First-principles data

VInAsF₆ in P3, No. 143 (in the VInSbF₆ lattice) was studied in mBJ, where its largest spin moment on one atom equals 2.771 μB.
Within HSE, TiZn₅Sb in P4/mmm, No. 123 is found to have a density of states within about 0.2 eV of the Fermi level of 0.442 states/eV per atom.